Calculated properties

[r2SCAN on HSE06 geometries] c-elemental silicon, Ge at a substitutional site paired with Co at an interstitial site, charge +1, spin 1, about C2v symmetry, nucleus: Si with 4 Si at 2.35 to 2.39 Å and 1 Co at 2.42 Å, 2.42 Å from the atom with the most spin, mean of 2 alike (remark: the isotropic part lacks core polarization): A_iso(²⁹Si) = -11.3 MHz, b(²⁹Si) (A∥ = a + 2b) = 1.78 MHz